First-principles data

| compound | case | functional | remark | ΔE relative to the O-site average, q = +1 [eV] |
|---|---|---|---|---|
| hydrogen interstitial defect in amorphous In-W-Zn oxide of metal composition In:W:Zn = 3:1:2 | mean over O sites bonded to 1 In + 2 Zn | DFT (r2SCAN) | a learned potential made the glass; not checked against measurements | 0.15 |